Computed values

Crystal; Space group; Case; Theory; Remark; Result
Fe6Co3PtNi2; P4/mmm; Zn substituting for Fe (site 2 of 3), 8.33% Zn; r²SCAN; -; "density of states within about 0.4 eV of the Fermi level 0.647 states/eV per atom; spin polarisation near the Fermi level -59.37 %; net spin moment of the cell 45.84 μB; largest spin moment on one atom 3.062 μB"
Se1 Ti1(11-20) surface; P-6m2; slab thickness = 6.7 Å; r2SCAN+SOC; doubtful: it includes the strain energy of another functional's geometry; surface energy 1.23 J/m2
Ca1 In1 Mg1; Pnma; neutral calcium-on-magnesium antisite, 24-atom cell, chemical potentials of the pure elements; SevenNet-l3i5 (machine-learned potential); -; formation energy 0.15 eV
C4 O3 Ti8; C2/m; neutral vacant carbon site (site 3 of 3), 30-atom simulation cell; HSE; -; density of states within about 0.4 eV of the Fermi level 0.360 states/eV per atom